DFT results

Compound & Space group & Theory & Result \\
\hline
Ni5ZnGa2 & Cmmm & r2SCAN meta-GGA & density 9.09 g/cm³; energy above competing phases -7 meV/atom; cohesive energy 4.12 eV/atom; states at Fermi level 0.27 per eV per atom \\
GeSi$_{7}$N$_{16}$ & R$\bar{3}$, No. 148 & r2SCAN meta-GGA & density 4.59 g/cm³; energy above competing phases 377 meV/atom; cohesive energy 5.23 eV/atom \\